Computed values

Calculations on PoAlGaS4 (space group I-4, No. 82) with PET-MAD-S 1.6 (machine-learned potential) yield a bulk modulus of 23 GPa.